Calculated properties

Formula & Symmetry & System & Theory & Remark & Calculated E_gap [eV] & experiment \\
\hline
InGa4Sb5 & R3m & +2.4% biaxial strain in the (0001) plane, other dimensions held & PBE0 & - & 0.60 & - \\
ZrRh₃B & Pm3̄m, #221 & - & HSE12s & - & 0.00 & - \\
AuAl & Pnma, #62 & - & HSE & - & 0.00 & AuAl (monoclinic B31, P21/m): band gap = 0 eV (metallic, no gap) \\
WNb & P2₁/m, #11 & - & DFT-LDA & - & 0.00 & - \\
CoNi₂Al₃ & P3̄m1, #164 & - & HSE & - & 0.00 & - \\
hexagonal Pd₂Ge & P6̄2m, #189 & shear strain of +5.4% between the [0001] and [112̄0] directions & HSE12 & - & 0.00 & - \\
Cs₂I₅Cl & R3̄m, #166 & - & GGA-PBEsol & - & 1.49 & - \\
Ba5SrS2Se4 & C2/m & - & HSE & - & 2.95 & - \\
Rh₂CdIn₃ & Fmmm, #69 & - & HSE & - & 0.00 & - \\
Rb₂LiBi & Cmcm, #63 & +2% biaxial strain parallel to (001), zero out-of-plane strain & HSE & - & 0.70 & - \\
LiAuTe & F-43m & - & HSEsol & - & 0.00 & - \\
SrAlPdGe₂ & I4̄m2, #119 & - & HSE & - & 0.00 & - \\
Ti₃Ru & Cmcm, #63 & - & mBEEF & - & 0.00 & - \\
HfSe₂IBr & C2, #5 & - & GW (G0W0 from HSE06) & - & 2.68 & - \\
MgZnO₂ & P4̄m2, #115 & uniaxial strain ∥ [001]: +2%, transverse dimensions constant & mBJ & - & 3.76 & Mg0.5Zn0.5O (alloy): band gap = 4.5 eV (film, metastable solid solution) \\
Sc₃Pt₂Zn & P4/mmm, #123 & - & HISS & - & 0.00 & - \\
Sn₂Ge₃Se₂Te₂S & Cm, #8 & - & GGA-PBEsol & - & 0.00 & - \\
orthorhombic LaYO3 & Pnma & at 6 GPa & DFT-LDA & - & 4.68 & - \\
Nb8Sn & Fmmm & - & r²SCAN & - & 0.00 & - \\
HfZrS₂Te₂ & P3m1, #156 & - & rVV10 & - & 0.00 & - \\
LiAgPbSnS₂Se₂ & P1, #1 & - & HSE & - & 2.08 & - \\
HfTiGe₂ & R3̄m, #166 & - & TPSS & - & 0.00 & - \\
Cu₂IrAg & P4/mmm, #123 & - & HSE03 & - & 0.00 & - \\
CoPt2 & Immm & - & PBEsol+DMFT & - & 0.00 & - \\
InAl5N6 & P3m1 & - & DFT-LDA & - & 1.48 & - \\
AlAgCu₂ & P4mm, #99 & - & WC & - & 0.00 & - \\
Ga5PAs4 & I-4m2 & +1.6% biaxial strain in the (001) plane, other dimensions held & r²SCAN & - & 0.90 & GaP0.2As0.8 (alloy, F-43m): band gap = 1.67 eV (polycrystal, 1e+17 carriers per cm³, 300 K, direct, electroreflectance) \\
TiMnRhSn & F4̄3m, #216 & - & HSE & - & 0.77 & - \\
Rb2Ga2SiGe & P-6m2 & +3% biaxial strain in the (0001) plane, other dimensions held & HSE & - & 0.41 & - \\
SrMg₅Sb₄ & P3̄m1, #164 & - & HSE & - & 0.85 & - \\
CaLaRhPd & C2, #5 & - & GGA-PBEsol & doubtful: it relaxed to a cell whose proportions differ from the given one's by over 8% & 0.00 & - \\
VTi₃Si₂Ge₂ & Pmmm, #47 & - & HSE & - & 0.00 & - \\